{"formula": "Pb₃GeTe₁₂", "sg": "I4/mmm, #139", "xc": "GGA-PBEsol", "remark": "doubtful: the cell and its end members may not have kept one structure", "alloy formation enthalpy from the P4/mmm parent compounds PbTe₃ and GeTe₃ [meV/atom]": 0.027}